With r²SCAN+rVV10, we obtain for rhombohedral Fr₄ZnAs₂ (No. 166) an energy above hull of 0.0 meV/atom, a density of 5.67 g/cm³ and a formation energy with spin-orbit coupling of -0.543 eV/atom. With HSE06, we obtain for orthorhombic CsAgNiF₅ (No. 74) a sizes of the largest moments within atomic spheres (Ni) of 1.73 μB and a sizes of the largest moments within atomic spheres (Ag) of 0.56 μB. With r2SCAN, we obtain for monoclinic NaLi₃Np₂S₆ (No. 12) an electron density of states mass of 14 m_e, an effective density of conduction states at 300 K of 1.4e+21 per cm³, a distance to the next conduction band of its spin of 0.07 eV, a hole mass of 3.3 m_e, a hole density of states mass of 3.5 m_e and an effective density of valence states at 300 K of 1.6e+20 per cm³. Calculations on rhombohedral LaYBi₂ (No. 166) with r²SCAN+rVV10 yield a plasma frequency of 1.58 eV, a rms Fermi velocity of 5.50 ×10⁵ m/s, a resistivity times mean free path of 111 ×10⁻¹⁶ Ω m², a lowest plasma frequency of 1.56 eV, a highest plasma frequency of 1.59 eV and a resistivity times mean free path along best axis of 111 ×10⁻¹⁶ Ω m². With r²SCAN+rVV10, we obtain for triclinic C₈H₁₁N₃O₄Zn (No. 2) an electron density of states mass of 9.2 m_e, an effective density of conduction states at 300 K of 7e+20 per cm³, a distance to the next conduction band of 0.11 eV, a hole mass of 6.3 m_e, a hole density of states mass of 9.6 m_e and an effective density of valence states at 300 K of 7.5e+20 per cm³. Calculations on tetragonal La₃HfPd₁₂ (No. 123) with r2SCAN yield a plasma frequency of 3.76 eV, a rms Fermi velocity of 6.67 ×10⁵ m/s, a resistivity times mean free path of 25.2 ×10⁻¹⁶ Ω m², a lowest plasma frequency of 3.75 eV, a highest plasma frequency of 3.76 eV and a resistivity times mean free path along best axis of 23.4 ×10⁻¹⁶ Ω m². Calculations on triclinic Ni₃(AsO₄)₂ (No. 2) with r²SCAN+U yield an electron mass (at 19° from [1−1−1]) of 0.41 m_e, an electron mass (at 22° from [11−1]) of 0.42 m_e and an electron mass (at 16° from [1−11]) of 0.43 m_e. Calculations on Tl2TiBr5Cl (I4mm) with HSE06 yield a calculated least direct gap of 2.49 eV, a calculated band gap with spin-orbit coupling of 2.37 eV and a calculated least direct gap with spin-orbit coupling of 2.37 eV. With r²SCAN+rVV10, we obtain for rhombohedral La₄C₂Se (No. 166) a states at the Fermi level of 0.52 per eV per atom. With r2SCAN, we obtain for rhombohedral Ba₂CuZn₆Ga (No. 166) a states at the Fermi level of 0.46 per eV per atom. Calculations on NdHO (P4/nmm) with r²SCAN shifted to the HSE06 gap yield a refractive index at long wavelengths of 2.09, an electronic permittivity of 4.35, a refractive index at 589 nm of 2.15, a birefringence at long wavelengths of 0.028, a birefringence at 589 nm of 0.038 and a Abbe number of 23. Calculations on Be2ICl3 (Cm) with HSE06 yield a calculated least direct gap of 6.52 eV, a calculated band gap with spin-orbit coupling of 6.35 eV and a calculated least direct gap with spin-orbit coupling of 6.37 eV.